AlB2-type BaGa2 in P6/mmm, hexagonal, neutral vacancy on the barium sublattice, calculated in a cell of 24 atoms by r2SCAN -> density of states within about 0.4 eV of the Fermi level 0.566 states/eV per atom